Within DFT (LDA), CaF2-type cobalt disilicide (remark: doubtful: it includes the strain energy of another functional's geometry) is found to have a formation energy from the elements of -0.60 eV/atom. Experimentally, it has a formation enthalpy of -99 kJ/mol, or -0.342 eV/atom (298 K).
YAuH₂O₄ (space group Pm, no. 6) was studied in DFT-PBE, where its formation energy from the elements equals -1.38 eV/atom.
Within PET-OMat-S (machine-learned potential), Pd₃PtS₄ (space group Fmmm, no. 69) is found to have a formation energy from the elements of -0.41 eV/atom.
Within DFT-PBE, Si5GeC4 (space group Cm) is found to have a formation energy from the elements of 0.55 eV/atom.